First-principles data

OH-terminated amorphous InGaZnO4 (6.9 OH/nm²), reaction O-Hf(C5H5)(NMe2)2* + H2O → O-Hf(C5H5)(NMe2)(OH)* + HNMe2 (co-reactant's ligand exchange; following O-H* + HfCp(NMe2)3 → O-Hf(C5H5)(NMe2)2* + HNMe2; the grafted Hf is bonded to two O of the surface), A = 1.16 nm² per surface cell by transition-state theory on RPBE//r2SCAN+rVV10 (remark: r2SCAN+rVV10 missed its lab check on barriers; a higher saddle may lie on the way; a lower path may exist; one patch of a glass that a learned potential made; the saddle may be that of another motion) -> log10(rate/s⁻¹) per free site from the gas at 1 Torr, 100 °C 0.9, log10(rate/s⁻¹) per free site from the gas at 1 Torr, 200 °C 1.4, log10(rate/s⁻¹) per free site from the gas at 1 Torr, 300 °C 1.7, log10(rate/s⁻¹) per free site from the gas at 1 Torr, 400 °C 1.9, log10[k(100 °C)/s⁻¹], starting from the adsorbed state 9.1, log10[k(200 °C)/s⁻¹], starting from the adsorbed state 10.1
TiN(111), with a full layer of O in the places of the next N, and H on one O in three, reaction O-H* + TiCl4 → O-TiCl3* + HCl (first ligand exchange), 0.93 nm² cell by transition-state theory on r2SCAN+rVV10 (remark: this method missed its lab check on barriers; a structure isn't fully relaxed) -> log10(rate/s⁻¹) per free site from the gas at 1 Torr, 400 °C 4.2, log10[k(100 °C)/s⁻¹], starting from the adsorbed state 7.3, log10[k(200 °C)/s⁻¹], starting from the adsorbed state 8.6, log10[k(300 °C)/s⁻¹], starting from the adsorbed state 9.5, log10[k(400 °C)/s⁻¹], starting from the adsorbed state 10.1
amorphous Si3N4 substrate covered with NH2 at 4.3 per nm² and NH at 4.3 per nm², etch step (*N)2(*NH)SiF + H2O(g) → (*N)2SiF(OH)···*NH2 (H2O adding across the Si-N back bond (to *NH)), Si bound before reaction to one F (1.61 Å) and three N (1.70, 1.78 and 1.82 Å), 1.16 nm² in-plane cell by transition-state theory on r2SCAN+rVV10 (remark: this method missed its lab check on barriers; its edge-sharing tetrahedra may be unusually reactive; one patch of a glass that a learned potential made; one site of one small amorphous model; the surface is metastable, as it has a lower form) -> log10(r/s⁻¹) for barrier crossing per vacant site from the gas at 1 Torr and 250 °C -13.0, log10(r/s⁻¹) for barrier crossing per vacant site from the gas at 1 Torr and 600 °C -7.0, log base 10 of the per-second reaction rate constant of the adsorbed species at 25 °C -24.0, log base 10 of the per-second reaction rate constant of the adsorbed species at 250 °C -8.4, log base 10 of the per-second reaction rate constant of the adsorbed species at 600 °C -0.1
GaF3(01-12) at its fivefold site, ligand transfer F* + SiHCl(CH3)2 → H* + SiFCl(CH3)2, which hands H to a top Ga atom (originally bonded to 5 F), surface area of 2.01 nm² per cell by transition-state theory on RPBE//r2SCAN+rVV10 (remark: r2SCAN+rVV10 missed its lab check on barriers; a lower path may exist) -> log10(rate/s⁻¹) per free site, from the gas at 1 Torr and 150 °C -16.8, log10(rate/s⁻¹) per free site, from the gas at 1 Torr and 250 °C -13.7, log10(rate/s⁻¹) per free site, from the gas at 1 Torr and 350 °C -11.6